Computed values

LDA predicts that MoSSe (P-6m2) has an atomic volume of 18.0 A^3/atom. HSE06@PBE predicts that a 2D form of Ga2In2SSe3 (+4.8% in-plane biaxial strain) has a theoretical min. direct gap of 1.570 eV.